Ta0.64Ba0.36O1.96 glass by r2SCAN+rVV10 (remark: a learned potential made the glass; this method failed its lab check; its conductivities tend to be low) → k_AF (T = 100 K) 0.305 W/(m K), k_AF (T = 150 K) 0.383 W/(m K), k_AF (T = 200 K) 0.438 W/(m K), k_AF (T = 250 K) 0.478 W/(m K), k_AF (T = 400 K) 0.545 W/(m K), k_AF (T = 500 K) 0.567 W/(m K)
amorphous Ta80Ti20 oxide by r2SCAN+rVV10 (remark: a learned potential made the glass; this method failed its lab check; its conductivities tend to be low) → k_AF (T = 100 K) 0.352 W/(m K), k_AF (T = 150 K) 0.478 W/(m K), k_AF (T = 200 K) 0.569 W/(m K), k_AF (T = 250 K) 0.637 W/(m K), k_AF (T = 400 K) 0.755 W/(m K), k_AF (T = 500 K) 0.795 W/(m K)
amorphous Si51Ca49 oxynitride with 39% N by r2SCAN+rVV10 (remark: a learned potential made the glass; this method failed its lab check; its conductivities tend to be low) → k_AF (T = 600 K) 1.06 W/(m K)
Ti0.66La0.34O1.83 glass by r2SCAN+rVV10 (remark: a learned potential made the glass; this method failed its lab check; its conductivities tend to be low) → k_AF (T = 100 K) 0.423 W/(m K), k_AF (T = 150 K) 0.601 W/(m K), k_AF (T = 200 K) 0.731 W/(m K), k_AF (T = 250 K) 0.824 W/(m K), k_AF (T = 400 K) 0.975 W/(m K), k_AF (T = 500 K) 1.02 W/(m K)
Si0.78Zr0.22O2 glass by r2SCAN+rVV10 (remark: a learned potential made the glass; this method failed its lab check; its conductivities tend to be low) → k_AF (T = 100 K) 0.397 W/(m K), k_AF (T = 150 K) 0.535 W/(m K), k_AF (T = 200 K) 0.630 W/(m K), k_AF (T = 250 K) 0.698 W/(m K), k_AF (T = 400 K) 0.824 W/(m K), k_AF (T = 500 K) 0.871 W/(m K)
amorphous La61Al29Ba10 oxide by r2SCAN+rVV10 (remark: a learned potential made the glass; this method failed its lab check; its conductivities tend to be low) → k_AF (T = 600 K) 0.773 W/(m K)
B44C56 glass (ρ = 2.501 g/cm³) by r2SCAN+rVV10 (remark: a learned potential made the glass; this method failed its lab check; its conductivities tend to be low) → k_AF (T = 100 K) 0.463 W/(m K), k_AF (T = 150 K) 0.859 W/(m K), k_AF (T = 200 K) 1.25 W/(m K), k_AF (T = 250 K) 1.58 W/(m K), k_AF (T = 400 K) 2.25 W/(m K), k_AF (T = 500 K) 2.49 W/(m K)
HfSiZrOxNy glass (Hf:Si:Zr = 64:20:16, O:N = 88:12) by r2SCAN+rVV10 (remark: a learned potential made the glass; this method failed its lab check; its conductivities tend to be low) → k_AF (T = 600 K) 0.900 W/(m K)
Pb0.46Ga0.4Te0.14O1.34 glass by r2SCAN+rVV10 (remark: a learned potential made the glass; this method failed its lab check; its conductivities tend to be low) → k_AF (T = 600 K) 0.434 W/(m K)
Al0.55Si0.29Na0.16O1.485 glass by r2SCAN+rVV10 (remark: a learned potential made the glass; this method failed its lab check; its conductivities tend to be low) → k_AF (T = 100 K) 0.463 W/(m K), k_AF (T = 150 K) 0.674 W/(m K), k_AF (T = 200 K) 0.824 W/(m K), k_AF (T = 250 K) 0.932 W/(m K), k_AF (T = 400 K) 1.11 W/(m K), k_AF (T = 500 K) 1.18 W/(m K)
As40Se26Te34 glass by r2SCAN+rVV10 (remark: a learned potential made the glass; this method failed its lab check; its conductivities tend to be low) → k_AF (T = 100 K) 0.124 W/(m K), k_AF (T = 150 K) 0.129 W/(m K), k_AF (T = 200 K) 0.131 W/(m K), k_AF (T = 250 K) 0.132 W/(m K), k_AF (T = 400 K) 0.133 W/(m K), k_AF (T = 500 K) 0.133 W/(m K)
Si0.52Al0.3B0.1Ba0.08O1.72 glass by r2SCAN+rVV10 (remark: a learned potential made the glass; this method failed its lab check; its conductivities tend to be low) → k_AF (T = 600 K) 1.01 W/(m K)
amorphous Zn42Ga30Sn28 oxide by r2SCAN+rVV10 (remark: a learned potential made the glass; this method failed its lab check; its conductivities tend to be low) → k_AF (T = 100 K) 0.445 W/(m K), k_AF (T = 150 K) 0.586 W/(m K), k_AF (T = 200 K) 0.681 W/(m K), k_AF (T = 250 K) 0.747 W/(m K), k_AF (T = 400 K) 0.848 W/(m K), k_AF (T = 500 K) 0.879 W/(m K)
Zn0.75In0.17Sn0.08O1.165 glass by r2SCAN+rVV10 (remark: a learned potential made the glass; this method failed its lab check; its conductivities tend to be low) → k_AF (T = 600 K) 0.881 W/(m K)
Sb9Se91 glass by r2SCAN+rVV10 (remark: a learned potential made the glass; this method failed its lab check; its conductivities tend to be low) → k_AF (T = 100 K) 0.125 W/(m K), k_AF (T = 150 K) 0.130 W/(m K), k_AF (T = 200 K) 0.132 W/(m K), k_AF (T = 250 K) 0.133 W/(m K), k_AF (T = 400 K) 0.134 W/(m K), k_AF (T = 500 K) 0.135 W/(m K)
Zr0.54Hf0.27Al0.19O1.905 glass by r2SCAN+rVV10 (remark: a learned potential made the glass; this method failed its lab check; its conductivities tend to be low) → k_AF (T = 600 K) 1.13 W/(m K)
amorphous Hf90Nb10 oxide by r2SCAN+rVV10 (remark: a learned potential made the glass; this method failed its lab check; its conductivities tend to be low) → k_AF (T = 100 K) 0.422 W/(m K), k_AF (T = 150 K) 0.587 W/(m K), k_AF (T = 200 K) 0.716 W/(m K), k_AF (T = 250 K) 0.810 W/(m K), k_AF (T = 400 K) 0.966 W/(m K), k_AF (T = 500 K) 1.01 W/(m K)
LaLuOxNy glass (La:Lu = 77:23, O:N = 86:14) by r2SCAN+rVV10 (remark: a learned potential made the glass; this method failed its lab check; its conductivities tend to be low) → k_AF (T = 600 K) 0.768 W/(m K)
Ge39S8Se53 glass by r2SCAN+rVV10 (remark: a learned potential made the glass; this method failed its lab check; its conductivities tend to be low) → k_AF (T = 100 K) 0.151 W/(m K), k_AF (T = 150 K) 0.163 W/(m K), k_AF (T = 200 K) 0.168 W/(m K), k_AF (T = 250 K) 0.170 W/(m K), k_AF (T = 400 K) 0.174 W/(m K), k_AF (T = 500 K) 0.174 W/(m K)
Si0.72Ca0.28O1.72 glass by r2SCAN+rVV10 (remark: a learned potential made the glass; this method failed its lab check; its conductivities tend to be low) → k_AF (T = 100 K) 0.434 W/(m K), k_AF (T = 150 K) 0.588 W/(m K), k_AF (T = 200 K) 0.691 W/(m K), k_AF (T = 250 K) 0.763 W/(m K), k_AF (T = 400 K) 0.892 W/(m K), k_AF (T = 500 K) 0.938 W/(m K)
Ge26S13Se61 glass by r2SCAN+rVV10 (remark: a learned potential made the glass; this method failed its lab check; its conductivities tend to be low) → k_AF (T = 600 K) 0.136 W/(m K)
La0.5Nb0.37Ba0.13O1.805 glass by r2SCAN+rVV10 (remark: a learned potential made the glass; this method failed its lab check; its conductivities tend to be low) → k_AF (T = 100 K) 0.364 W/(m K), k_AF (T = 150 K) 0.474 W/(m K), k_AF (T = 200 K) 0.552 W/(m K), k_AF (T = 250 K) 0.606 W/(m K), k_AF (T = 400 K) 0.693 W/(m K), k_AF (T = 500 K) 0.720 W/(m K)
In0.68Mg0.18Al0.14O1.41 glass by r2SCAN+rVV10 (remark: a learned potential made the glass; this method failed its lab check; its conductivities tend to be low) → k_AF (T = 600 K) 0.899 W/(m K)
Zr0.63Ta0.2La0.17O2.015 glass by r2SCAN+rVV10 (remark: a learned potential made the glass; this method failed its lab check; its conductivities tend to be low) → k_AF (T = 600 K) 1.01 W/(m K)
(BaO)0.287(Bi2O3)0.279(SiO2)0.433 glass by r2SCAN+rVV10 (remark: a learned potential made the glass; this method failed its lab check; its conductivities tend to be low) → k_AF (T = 600 K) 0.501 W/(m K)
In0.77Zn0.13Ge0.1O1.485 glass by r2SCAN+rVV10 (remark: a learned potential made the glass; this method failed its lab check; its conductivities tend to be low) → k_AF (T = 600 K) 0.830 W/(m K)
amorphous La74Ti26 oxide by r2SCAN+rVV10 (remark: a learned potential made the glass; this method failed its lab check; its conductivities tend to be low) → k_AF (T = 600 K) 0.854 W/(m K)
Si0.56Mg0.38Al0.06O1.59 glass by r2SCAN+rVV10 (remark: a learned potential made the glass; this method failed its lab check; its conductivities tend to be low) → k_AF (T = 600 K) 1.26 W/(m K)
Sn0.79In0.21O1.9 glass by r2SCAN+rVV10 (remark: a learned potential made the glass; this method failed its lab check; its conductivities tend to be low) → k_AF (T = 600 K) 0.930 W/(m K)
Ge16Sb16Se68 glass by r2SCAN+rVV10 (remark: a learned potential made the glass; this method failed its lab check; its conductivities tend to be low) → k_AF (T = 100 K) 0.124 W/(m K), k_AF (T = 150 K) 0.131 W/(m K), k_AF (T = 200 K) 0.134 W/(m K), k_AF (T = 250 K) 0.135 W/(m K), k_AF (T = 400 K) 0.137 W/(m K), k_AF (T = 500 K) 0.138 W/(m K)
Zn0.61Sn0.32Al0.07O1.355 glass by r2SCAN+rVV10 (remark: a learned potential made the glass; this method failed its lab check; its conductivities tend to be low) → k_AF (T = 600 K) 0.913 W/(m K)
Zr0.58La0.42O1.79 glass by r2SCAN+rVV10 (remark: a learned potential made the glass; this method failed its lab check; its conductivities tend to be low) → k_AF (T = 100 K) 0.432 W/(m K), k_AF (T = 150 K) 0.592 W/(m K), k_AF (T = 200 K) 0.703 W/(m K), k_AF (T = 250 K) 0.777 W/(m K), k_AF (T = 400 K) 0.888 W/(m K), k_AF (T = 500 K) 0.921 W/(m K)